DFT results

Task: estimate the optB86b-vdW result for Xe (P63/mmc).
Answer: m_h* (harmonic average over directions) 2.192 m_e

Task: estimate the SevenNet-0 (machine-learned potential) result for La6In2SnGe (No. 22).
Answer: volume per atom 32.0 Å³ per atom

Task: estimate the rSCAN result for antiperovskite Ba3SnO (No. 221) (+1.2% biaxial strain in the (110) plane).
Answer: E_strain 2.084 meV per atom and mean biaxial stress (tension positive) 0.971 GPa

Task: estimate the DFT-r2SCAN result for In5Ga2Sb7 (No. 160).
Answer: theoretical density 5.553 g/cc, average nearest-neighbor distance 2.760 Å, unit cell dimension a 4.556 Å, lattice parameter c 78.17 Å and average distance from the Sb site to its 4 nearest neighbors 2.791 Å

Q: What does MACE-MPA-0 (machine-learned potential) give for ordered In0.25Al0.75As (No. 65)?
A: The volume per atom is 19.7 Å³ per atom.

Q: What does revM06 give for Bi3SbV4O16 (No. 3) (+1.6% biaxial strain in the (100) plane)?
A: The calculated band gap E_g is 4.88 eV.

Task: estimate the DFT-PBEsol result for Mo8Cr (No. 139).
Answer: volume per atom 14.9 Å³ per atom

Q: What does DFT (LDA) give for LiNbRuPb (No. 216)?
A: The lowest zone-center optical phonon frequency (negative if imaginary) is 159.8 cm^-1.

Q: What does MACE-MPA-0 (machine-learned potential) give for Nd2MnReSn2 (No. 115)?
A: The volume per atom is 24.4 Å³ per atom.

Q: What does DFT-r2SCAN give for NbNi2 (No. 194)?
A: The theoretical density is 9.184 g/cc, the average nearest-neighbor distance is 2.484 Å, the unit cell dimension a is 4.761 Å, the lattice parameter c is 7.748 Å and the average distance from the Ni site to its 6 nearest neighbors is 2.382 Å.

Q: What does DFT-PBEsol give for Si3CoPt4 (No. 12)?
A: The calculated band gap E_g is 0.00 eV.

Q: What does PET-OMAD-S (machine-learned potential) give for Rb2CdPbTe4 (No. 121)?
A: The bulk modulus is 18 GPa.

Q: What does DFT-r2SCAN give for Hf8Cr (No. 139)?
A: The theoretical density is 12.96 g/cc, the average nearest-neighbor distance is 2.881 Å, the unit cell dimension a is 10.70 Å, the lattice parameter c is 3.312 Å and the d_avg (Hf site to first-shell neighbours) is 3.155 Å.

Q: What does DFT-HSE06 give for Rb2CdGeSe4 (No. 82) (I-4 order with 100% unlike pairs)?
A: The calculated band gap E_g is 2.50 eV.

Task: estimate the DFT-PBEsol result for In2Ga3As4Sb (No. 119) (+1% uniaxial strain along [100]).
Answer: calculated band gap E_g 0.00 eV

Task: estimate the DFT-PBEsol result for GeIn2S4 (No. 119).
Answer: volume per atom 21.0 Å³ per atom